Task: estimate the r2SCAN-D4/SMD//B3LYP-D4 with no outer waters result for the aqueous conversion of [Fe(C2H4NO2)3] (distorted octahedral, sextet, ligand bound by 3 amine N and 3 carboxyl O) to [Fe(C2H4NO2)3] (octahedral, doublet, ligand bound by 3 amine N and 3 carboxyl O) (ligand, in any protonation state: glycinate) (remark: not checked against measurements).
Answer: standard-state Gibbs free energy change (25 °C) 13.7 kJ/mol

Q: What does rev-vdW-DF2 give for the reaction Mo((CH3)3CN)2(N(CH3)2)2(g) + 12 O2(g) → Mo(s) + 12 CO2(g) + 15 H2(g) + 2 N2(g) (remark: this method missed its lab check, putting depositions too far uphill)?
A: The ΔE$_{el}$ for the reaction is -41.56 eV, the Gibbs free energy change at 200 °C for gaseous reactants and products each at 1 bar is -53.37 eV, the Gibbs free energy change at 300 °C for gaseous reactants and products each at 1 bar is -55.27 eV and the Gibbs free energy change at 400 °C for gaseous reactants and products each at 1 bar is -57.21 eV.